First-principles data

[ωB97X-D3(BJ)] gas-phase protolysis of the antimony complex Sb(N(CH3)2)3 by CH3OH to give Sb(N(CH3)2)2(CH3O) + HN(CH3)2: distance between the Sb and N atoms of the reacting bond in the first reactant = 2.01 angstrom, Mayer bond order (MBO) of the reactive Sb–N bond in the first reactant = 0.89, Hirshfeld stockholder charge of the first reactant's antimony atom = 0.45 e, H–O bond length (reacting bond, second reactant) = 0.96 angstrom, Mayer bond order (MBO) of the reactive H–O bond in the second reactant = 0.98